Simulation summary

crystal & space group & system & theory & remark & result \\
\hline
c-boron phosphide & - & vacant B lattice site, q = -3, defect density 1×10²⁰ cm⁻³, without phonon-carrier scattering & PBEsol (partly with r²SCAN force constants) + T-matrix and Boltzmann transport & the same calculation in r2SCAN missed its lab check on dopants that give free carriers; from a small supercell, whose images affect the defect strongly; a lower structure may have been missed; this charge state may not be the stable one & LTC at room temperature with a 20 nm boundary MFP 23.6 W m⁻¹ K⁻¹; LTC at room temperature with a 100 nm boundary MFP 47.7 W m⁻¹ K⁻¹; LTC at room temperature with a 1000 nm boundary MFP 84.8 W m⁻¹ K⁻¹ \\
4H-silicon carbide & - & B on the C site, 4H structure, k site of the C sublattice, charge-neutral defect, 1 unpaired spin, mean over crystal directions & PBEsol (partly with r²SCAN force constants) + T-matrix and Boltzmann transport & the same calculation in r2SCAN missed its lab check; leaves out scattering by the defect's spin or reorientation; rough, as it's largely extrapolated to long waves; rough, as its electronic state depends on the k-points; the force constants are rough; sensitive to a small gap between the defect's levels & κL at room temperature with 1 × 10²¹ defects/cm³ 89.6 W m⁻¹ K⁻¹ \\
tetragonal rutile tin dioxide & - & Hf on the Sn site, charge state 0, orientational average & r²SCAN + T-matrix and Boltzmann transport & this method missed its lab check & κL at room temperature with 1 × 10¹⁷ defects/cm³ 47.1 W m⁻¹ K⁻¹; kL (300 K, defect conc. 1e18 cm⁻³) 47.0 W m⁻¹ K⁻¹; phonon thermal conductivity at room temperature and a defect density of 1 × 10¹⁹ cm⁻³ 45.8 W m⁻¹ K⁻¹; phononic thermal conductivity at room temperature with 1 × 10²⁰ defects per cubic centimeter 38.4 W m⁻¹ K⁻¹; κL at room temperature with 1 × 10²¹ defects/cm³ 22.3 W m⁻¹ K⁻¹ \\
zinc-blende InP & F-43m & interstitial H, charge +1, no free-carrier scattering, 1e20 defects/cm³ & r²SCAN + T-matrix and Boltzmann transport & this method missed its lab check on dopants that give free carriers; the defect's scattering is probably a little low; rough, as an atom is too loosely held to be harmonic & lattice thermal conductivity at room temperature with defect scattering from force-constant changes only (defect mass neglected) 21.5 W m⁻¹ K⁻¹ \\
zinc-blende GaAs & F-43m & interstitial W, neutral, 1e20 defects/cm³ & PBEsol (partly with r²SCAN force constants) + T-matrix and Boltzmann transport & the same calculation in r2SCAN missed its lab check; from a small supercell, whose images affect the defect strongly; the force constants are rough & lattice thermal conductivity at room temperature with defect scattering from force-constant changes only (defect mass neglected) 17.2 W m⁻¹ K⁻¹ \\
c-boron nitride & - & As on the N site, 1 × 10²⁰ neutral defects per cubic centimeter & HSE06 (partly with r²SCAN force constants) + T-matrix and Boltzmann transport & the same calculation in r2SCAN missed its lab check & LTC at room temperature with a 20 nm boundary MFP 56.4 W m⁻¹ K⁻¹; LTC at room temperature with a 100 nm boundary MFP 133 W m⁻¹ K⁻¹; LTC at room temperature with a 1000 nm boundary MFP 226 W m⁻¹ K⁻¹ \\
rock-salt magnesium oxide & - & Zn on the Mg site, charge state q = 0 & PBEsol (partly with r²SCAN force constants) + T-matrix and Boltzmann transport & the same calculation in r2SCAN missed its lab check & κL at room temperature with 1 × 10¹⁷ defects/cm³ 54.2 W m⁻¹ K⁻¹; kL (300 K, defect conc. 1e18 cm⁻³) 54.1 W m⁻¹ K⁻¹; phonon thermal conductivity at room temperature and a defect density of 1 × 10¹⁹ cm⁻³ 52.8 W m⁻¹ K⁻¹; phononic thermal conductivity at room temperature with 1 × 10²⁰ defects per cubic centimeter 46.0 W m⁻¹ K⁻¹; κL at room temperature with 1 × 10²¹ defects/cm³ 28.2 W m⁻¹ K⁻¹ \\
diamond cubic silicon & Fd-3m & Ni at an interstitial site, 1 × 10²⁰ neutral defects per cubic centimeter & HSE06 (partly with r²SCAN force constants) + T-matrix and Boltzmann transport & the same calculation in r2SCAN missed its lab check; rough, as an atom is too loosely held to be harmonic & LTC at room temperature with a 20 nm boundary MFP 13.8 W m⁻¹ K⁻¹; LTC at room temperature with a 100 nm boundary MFP 26.7 W m⁻¹ K⁻¹; LTC at room temperature with a 1000 nm boundary MFP 44.3 W m⁻¹ K⁻¹ \\
zincite (zinc oxide) & - & F at an interstitial site, direction-averaged, defect charge -1, carrier-phonon scattering not included & r²SCAN + T-matrix and Boltzmann transport & this method missed its lab check on dopants that give free carriers; the defect's scattering is probably a little low & κL at room temperature with 1 × 10¹⁷ defects/cm³ 48.1 W m⁻¹ K⁻¹; kL (300 K, defect conc. 1e18 cm⁻³) 47.9 W m⁻¹ K⁻¹; phonon thermal conductivity at room temperature and a defect density of 1 × 10¹⁹ cm⁻³ 46.5 W m⁻¹ K⁻¹; phononic thermal conductivity at room temperature with 1 × 10²⁰ defects per cubic centimeter 36.8 W m⁻¹ K⁻¹; κL at room temperature with 1 × 10²¹ defects/cm³ 16.6 W m⁻¹ K⁻¹ \\
alpha-gallium oxide & R-3c & Na on the Ga site, q = -2, defect density 1×10²⁰ cm⁻³, without phonon-carrier scattering, orientational average & PBEsol (partly with r²SCAN force constants) + T-matrix and Boltzmann transport & the same calculation in r2SCAN missed its lab check on dopants that give free carriers & κL (300 K, defect mass perturbation only) 14.9 W m⁻¹ K⁻¹ \\
cubic boron arsenide & F-43m & Ta at an interstitial site, charge state +1, free-carrier scattering neglected & r²SCAN + T-matrix and Boltzmann transport & this method missed its lab check on dopants that give free carriers & κL at room temperature with 1 × 10¹⁷ defects/cm³ 1370 W m⁻¹ K⁻¹; kL (300 K, defect conc. 1e18 cm⁻³) 941 W m⁻¹ K⁻¹; phonon thermal conductivity at room temperature and a defect density of 1 × 10¹⁹ cm⁻³ 279 W m⁻¹ K⁻¹; phononic thermal conductivity at room temperature with 1 × 10²⁰ defects per cubic centimeter 65.5 W m⁻¹ K⁻¹ \\
α-gallium nitride & - & Ba on the Ga site, q = -1, defect density 1×10²⁰ cm⁻³, without phonon-carrier scattering, orientational average & PBEsol (partly with r²SCAN force constants) + T-matrix and Boltzmann transport & the same calculation in r2SCAN missed its lab check on dopants that give free carriers; from a small supercell, whose images affect the defect strongly & κL (300 K, defect mass perturbation only) 139 W m⁻¹ K⁻¹ \\
zinc-blende GeSi & - & Hf on the Si site, ordered model, charge q = 0 & HSE06 (partly with r²SCAN force constants) + T-matrix and Boltzmann transport & the same calculation in r2SCAN missed its lab check; rough, as it's largely extrapolated to long waves; from a small supercell, whose images affect the defect strongly; the real, disordered material conducts heat much less well & κL at room temperature with 1 × 10²¹ defects/cm³ 10.6 W m⁻¹ K⁻¹ \\
indium gallium zinc oxide & R3m & Mg on the In site, orientationally averaged, ordered configuration, 1×10²⁰ cm⁻³ defects in the +1 charge state, without scattering by free carriers & HSE06 (partly with r²SCAN force constants) + T-matrix and Boltzmann transport & the same calculation in r2SCAN missed its lab check on dopants that give free carriers; the defect's scattering is probably a little low; the real, disordered material conducts heat much less well & κL (300 K, defect IFC perturbation only) 19.5 W m⁻¹ K⁻¹ \\
B3 aluminum phosphide & - & C on the Al site, charge state +1, free-carrier scattering neglected & PBEsol (partly with r²SCAN force constants) + T-matrix and Boltzmann transport & the same calculation in r2SCAN missed its lab check on dopants that give free carriers; the defect's scattering is probably a little low & κL at room temperature with 1 × 10¹⁷ defects/cm³ 82.6 W m⁻¹ K⁻¹; kL (300 K, defect conc. 1e18 cm⁻³) 82.0 W m⁻¹ K⁻¹; phonon thermal conductivity at room temperature and a defect density of 1 × 10¹⁹ cm⁻³ 76.9 W m⁻¹ K⁻¹; phononic thermal conductivity at room temperature with 1 × 10²⁰ defects per cubic centimeter 54.1 W m⁻¹ K⁻¹; κL at room temperature with 1 × 10²¹ defects/cm³ 25.9 W m⁻¹ K⁻¹ \\
wurtzite AlN & P63mc & O on N's site, charge -1, O relaxed off the site, no free-carrier scattering, 1e20 defects/cm³, averaged over directions & r²SCAN + T-matrix and Boltzmann transport & this method missed its lab check on dopants that give free carriers; the defect's scattering is probably a little low & κL (300 K, defect IFC perturbation only) 120 W m⁻¹ K⁻¹ \\
baddeleyite-type hafnium oxide & - & P on the Hf site, 1E20 defects/cm3 of charge -1, P relaxes away from the ideal site, no phonon scattering by carriers, direction-averaged & PBEsol (partly with r²SCAN force constants) + T-matrix and Boltzmann transport & the same calculation in r2SCAN missed its lab check on dopants that give free carriers; the defect's scattering is probably a little low; the host's anharmonic force constants fit less well than usual & LTC at room temperature with a 20 nm boundary MFP 4.66 W m⁻¹ K⁻¹; LTC at room temperature with a 100 nm boundary MFP 7.10 W m⁻¹ K⁻¹; LTC at room temperature with a 1000 nm boundary MFP 9.86 W m⁻¹ K⁻¹ \\
α-alumina & R-3c & Re on the Al site, 1 × 10^20 defects per cm^3, each with charge +1 and 3 unpaired electrons, no scattering by free carriers, mean over crystal directions & r²SCAN + T-matrix and Boltzmann transport & this method missed its lab check on dopants that give free carriers; the defect's scattering is probably a little low; leaves out scattering by the defect's spin or reorientation; may not be converged in the phonon mesh & LTC at room temperature with a 20 nm boundary MFP 10.7 W m⁻¹ K⁻¹; LTC at room temperature with a 100 nm boundary MFP 15.6 W m⁻¹ K⁻¹; LTC at room temperature with a 1000 nm boundary MFP 21.4 W m⁻¹ K⁻¹ \\
diamond (carbon) & - & H at an interstitial site, q = -1, defect density 1×10²⁰ cm⁻³, without phonon-carrier scattering & PBEsol (partly with r²SCAN force constants) + T-matrix and Boltzmann transport & the same calculation in r2SCAN missed its lab check on dopants that give free carriers; from a small supercell, whose images affect the defect strongly & lattice thermal conductivity at room temperature with defect scattering from force-constant changes only (defect mass neglected) 1100 W m⁻¹ K⁻¹ \\
bixbyite indium oxide & Ia-3 & As on the In site, In position of site symmetry S6, defect charge +2, defect density 1E20/cm³, electron-phonon scattering not included & r²SCAN + T-matrix and Boltzmann transport & this method missed its lab check on dopants that give free carriers & κL (300 K, defect mass perturbation only) 13.2 W m⁻¹ K⁻¹ \\
rutile germanium dioxide & P4_2/mnm & P on the Ge site, q = +1, defect density 1×10²⁰ cm⁻³, without phonon-carrier scattering & r²SCAN + T-matrix and Boltzmann transport & this method missed its lab check on dopants that give free carriers; the defect's scattering is probably a little low & κL (⊥ c, 300 K) 39.4 W m⁻¹ K⁻¹; phonon thermal conductivity parallel to the c-axis at room temperature 62.3 W m⁻¹ K⁻¹ \\
diamond-cubic germanium & - & substitutional Se dopant, q = +1, 1 unpaired spin, defect density 1e20 cm⁻³, without phonon-carrier scattering & HSE06 (partly with r²SCAN force constants) + T-matrix and Boltzmann transport & the same calculation in r2SCAN missed its lab check on dopants that give free carriers; leaves out scattering by the defect's spin or reorientation; from a small supercell, whose images affect the defect strongly & κL (300 K, defect mass perturbation only) 66.3 W m⁻¹ K⁻¹; κL (300 K, defect IFC perturbation only) 40.0 W m⁻¹ K⁻¹ \\
ZB indium arsenide & - & Se on the As site, q = +1, defect density 1×10²⁰ cm⁻³, without phonon-carrier scattering & PBEsol (partly with r²SCAN force constants) + T-matrix and Boltzmann transport & the same calculation in r2SCAN missed its lab check on dopants that give free carriers; the defect's scattering is probably a little low; the host's gap nearly or wholly closes in this functional & LTC at room temperature with a 20 nm boundary MFP 3.00 W m⁻¹ K⁻¹; LTC at room temperature with a 100 nm boundary MFP 6.33 W m⁻¹ K⁻¹; LTC at room temperature with a 1000 nm boundary MFP 12.3 W m⁻¹ K⁻¹ \\